Computed values

According to rev-vdW-DF2, CH2N on the mixed silicon/titanium-terminated Ti5Si3 (0001) surface (remark: the program warned about an electronic state) has a minimum adsorbate–surface C–Ti distance of 2.22 Å, a minimum adsorbate–surface N–Ti distance of 1.99 Å, a r(C–H) within the adsorbate of 1.10 Å and a r(C–N) within the adsorbate of 1.39 Å.